## tantalum metal in Im3̄m
N12-SX results
N(E) within ~0.4 eV of EF: 1.068 states/eV per atom

## CuNiO2 in P-4m2, 2 + 2 superlattice
r²SCAN results
N(E) within ~0.4 eV of EF: 0.540 states/eV per atom
arithmetic mean of the Voigt and Reuss shear moduli: 34.75 GPa
Hill-averaged Young's modulus: 98.22 GPa
ν (Hill average): 0.413

## Zr₂Cu₂SiGeP₂ in P2₁/m, 2/2 superlattice
MS0 results
N(E) within ~0.4 eV of EF: 0.173 states/eV per atom

## Ir₃PtCo₂ in P3m1
TASK results
N(E) within ~0.4 eV of EF: 0.946 states/eV per atom
spin polarization near the Fermi level: -18.08 %
largest on-site spin moment: 2.073 μB

## Mo₂CoNi in Pmm2
r²SCAN results
N(E) within ~0.4 eV of EF: 0.817 states/eV per atom

## TaNiPt in Amm2, 1/1 superlattice
PBEsol results
N(E) within ~0.4 eV of EF: 0.504 states/eV per atom

## LuScNAs in P2₁/m, 2/2 superlattice
PBEsol results
N(E) within ~0.4 eV of EF: 0.303 states/eV per atom

## TiIr₂Cu in P4/mmm
WC results
remark: doubtful: the average over energy may be far from the value at the Fermi level itself, and can even change the other way
N(E) within ~0.4 eV of EF: 0.728 states/eV per atom

## HfNb₂ in Cmcm
HISS results
N(E) within ~0.4 eV of EF: 0.984 states/eV per atom

## Sn₃Te in P4/mmm
LDA results
remark: doubtful
N(E) within ~0.4 eV of EF: 0.477 states/eV per atom

## CaPd2GeSi in I4mm
PBEsol results
N(E) within ~0.4 eV of EF: 0.518 states/eV per atom

## vanadium dioxide(R)
optB86b-vdW+SOC results
N(E) within ~0.4 eV of EF: 0.567 states/eV per atom
largest on-site spin moment: 1.025 μB
magnitude of the largest atomic orbital magnetic moment: 0.023 μB

## VMo₂Si₃C₆ in P3m1
PBEsol results
N(E) within ~0.4 eV of EF: 0.445 states/eV per atom

## LiAu2 in Fd-3m
r²SCAN results
N(E) within ~0.4 eV of EF: 0.261 states/eV per atom

## Y2SnGe in C2/m, 4 + 4 superlattice
HSE06 results
N(E) within ~0.4 eV of EF: 0.411 states/eV per atom

## TaMoRhCu₅ in Amm2, 1/1 superlattice
PBEsol results
N(E) within ~0.4 eV of EF: 0.777 states/eV per atom

## VPdPt in Pmmn, 2/2 superlattice
LDA results
N(E) within ~0.4 eV of EF: 0.748 states/eV per atom

## Ag₂BiSb in Pmma, 1/1 superlattice
LDA results
N(E) within ~0.4 eV of EF: 0.439 states/eV per atom

## Ir₃PtCoNi in Pm, 1/1 superlattice
PBEsol results
N(E) within ~0.4 eV of EF: 1.269 states/eV per atom
spin polarization near the Fermi level: -21.83 %
largest on-site spin moment: 1.950 μB

## 3R-NbS2 in R3m
GFN1-xTB (tight binding) results
remark: doubtful: it relaxed to a cell whose proportions differ from the given one's by over 8%
N(E) within ~0.4 eV of EF: 0.992 states/eV per atom
C11: 106.0 GPa
C12: 40.87 GPa
C13: 22.45 GPa
C33: 159.5 GPa
C44: -18.58 GPa

## Ta₃Nb₃GaPt in R3̄, 2/2 superlattice
r²SCAN results
N(E) within ~0.4 eV of EF: 1.054 states/eV per atom

## BaPdAgBiSb in P4/nmm, 1/1 superlattice
vdW-DF-cx results
N(E) within ~0.4 eV of EF: 0.386 states/eV per atom

## LuNbCo₄ in F4̄3m
r²SCAN results
remark: doubtful: the cells may be in different spin or electronic states, so their differences needn't come from the stated change
N(E) within ~0.4 eV of EF: 1.218 states/eV per atom

## TiCr2 in Fd-3m
HISS results
N(E) within ~0.4 eV of EF: 0.346 states/eV per atom
arithmetic mean of the Voigt and Reuss shear moduli: 74.99 GPa
Hill-averaged Young's modulus: 204.1 GPa
C11: 307.3 GPa
C12: 213.8 GPa
C44: 102.9 GPa